DFT results

Q: What does HSE06 give for GeO8Pb5 [P-1, No. 2]?
A: The theoretical band gap is 3.30 eV.

Q: What does HSE06 give for Mg2S3Te2Zn3 [R3m, No. 160]?
A: The volume is 24.7 Å³/atom.